DFT results

Q: What does r²SCAN+D3(BJ) give for TlOCl (thallium oxychloride) in Pmmn?
A: The volume is 21.0 Å3/atom.

Q: What does DFT (LDA) give for HfAl3C2N2 in C2/m (remark: doubtful: it includes the strain energy of another functional's geometry)?
A: The formation energy per atom is -0.70 eV atom⁻¹.

Q: What does TASK give for VSe in P63/mmc (remark: not the ground state)?
A: The DOS within ~0.2 eV of E_F is 0.257 states/eV per atom, the average band velocity magnitude at E_F is 1.690 10⁵ m/s, the near-E_F spin polarization is 100 % and the maximum local spin moment is 2.787 μ_B.

Task: estimate the r²SCAN+D3(BJ)-ATM+SOC result for the palladium bismuth telluride Pd2BiTe in P-6m2.
Answer: calculated band gap 0.00 eV

Q: What does DFT-PBEsol give for chalcopyrite zinc tin antimonide (-3% (110) biaxial strain, out-of-plane dimension fixed)?
A: The E_strain is 21.17 meV/atom and the average in-plane normal stress (+ tensile, − compressive) is -3.876 GPa.

Task: estimate the DFT (r2SCAN) result for the barium strontium antimonide Ba2SrSb2 in P-3m1.
Answer: θ_D from elastic constants 152.3 K

Task: estimate the PET-OMat-S (machine-learned potential) result for V10Ru intermetallic in C2/m (biaxially strained by -1% in the (001) plane).
Answer: E_strain 1.051 meV/atom and average in-plane normal stress (+ tensile, − compressive) -1.293 GPa

Task: estimate the PET-OMat-S+D3(BJ) (machine-learned potential) result for monoclinic Cu2SiS3.
Answer: volume 17.1 Å3/atom

Q: What does DFT-PBEsol give for ordered Sc0.4In0.4Al0.2N in R-3m (R-3m ordering, 0% unlike pairs)?
A: The volume is 11.2 Å3/atom.

Q: What does DFT-PBEsol give for RaCaScSbO6 in F-43m?
A: The volume is 13.5 Å3/atom.

Q: What does DFT (LDA) give for Y10CdAg in Cmmm (remark: doubtful: it includes the strain energy of another functional's geometry)?
A: The total-energy difference E − E(ordered I4/mmm) is -1.288 meV/atom.

Q: What does DFT (r2SCAN) give for MgNbRh2 intermetallic in Fm-3m?
A: The volume is 15.3 Å3/atom.

Q: What does DFT-PBEsol give for the copper molybdenum selenide CuMoSe4 in P-1 (P-1 ordering, 0% unlike pairs)?
A: The calculated band gap is 0.00 eV.

Q: What does MACE-MPA-0+D3(BJ) (machine-learned potential) give for the indium gold oxide InAu3O6 in P-1?
A: The formation energy per atom is -0.59 eV atom⁻¹.

Q: What does DFT (r2SCAN) give for B5PAs2Sb2 in Imm2?
A: The lattice parameter a is 3.475 Å, the lattice parameter b is 3.478 Å, the lattice constant c is 24.75 Å, the ρ_calc is 5.310 g/cm³ and the mean NN distance is 2.102 Å.

Q: What does DFT-PBEsol give for Na3TaO4 (sodium orthotantalate) in I-42m?
A: The calculated band gap is 3.75 eV.